{"compound": "VAg3 intermetallic", "space_group": "Pm-3m, no. 221", "method": "GGA-PBEsol", "magnetic moment per atom [μ_B/atom]": 0.86}
{"compound": "V2Co3", "space_group": "I4/mmm", "method": "DFT-LDA", "magnetic moment per atom [μ_B/atom]": 0.33}
{"compound": "titanium vanadium tin sulfide (TiV2SnS8)", "space_group": "P2/m, no. 10", "method": "r2SCAN+D3(BJ)", "magnetic moment per atom [μ_B/atom]": 0.17}
{"compound": "L12 InNi3", "system": "under uniaxial strain of +2.4% in the [001] direction, other dimensions fixed", "method": "r2SCAN+rVV10", "magnetic moment per atom [μ_B/atom]": 0.24}